Computed values

[r2SCAN] Y2IrPdIn4 (space group Amm2): unscreened free-carrier plasma energy ħω_p = 3.92 eV, minimum Drude plasma frequency over polarization directions = 3.54 eV, lowest plasmon energy ħω_pl = 12.66 eV, quasi-static Q_LSPR (−ε_1/ε_2) at 633 nm = 0.05, α_s (opaque sample) = 44 %, luminous transmittance of a 10 nm thick film = 28 %
[r2SCAN+rVV10] C15H13ClN4O (space group P-1, triclinic): Bader partial charge averaged over C sites = 0.21 e, Bader partial charge averaged over H sites = 0.13 e, Bader partial charge averaged over O sites = -1.28 e, Bader partial charge averaged over N sites = -0.82 e, Bader partial charge averaged over Cl sites = -0.27 e
[r2SCAN] AlZnHf (space group P-6m2, hexagonal) (remark: metallic, and in good metals electrons carry most of the heat): Pugh's ductility index (B/G) = 1.36, speed of sound (longitudinal) = 5.25 km s⁻¹, shear wave velocity = 3.20 km s⁻¹, average sound velocity = 3.54 km s⁻¹, Debye characteristic temperature = 411 K, minimum phonon thermal conductivity = 0.99 W/(m·K)
[r2SCAN+rVV10] K2SiS3 (space group P-1): mean atomic volume = 26.5 Å³/atom
[r2SCAN] PdCuY2O6 (space group P21/c, monoclinic): energy above the ground-state hull = 45 meV/atom, cohesive energy of the solid = 5.60 eV/atom, density = 6.51 g/cm³
[r2SCAN] AlMnGe (space group Amm2, orthorhombic): number of electrons in occupied 3d states per Mn atom = 6.0, barycentre of the filled part of the Mn 3d band referenced to the Fermi energy = -2.52 eV, number of electrons in occupied 3p states per Al atom = 2.1, barycentre of the filled part of the Al 3p band referenced to the Fermi energy = -4.32 eV, number of electrons in occupied 4s states per Ge atom = 1.4, barycentre of the filled part of the Ge 4s band referenced to the Fermi energy = -9.39 eV
[r2SCAN] ZrBi3Ag3S8 (space group R-3m, rhombohedral): ab-plane hole mass = 0.23 m_0, effective hole mass along the crystallographic c axis = 0.52 m_0
[r2SCAN] EuLiP3O9 (space group P-1, triclinic): Bader partial charge averaged over Li sites = 0.92 e, Bader partial charge averaged over Eu sites = 1.69 e, Bader partial charge averaged over P sites = 3.87 e, Bader partial charge averaged over O sites = -1.58 e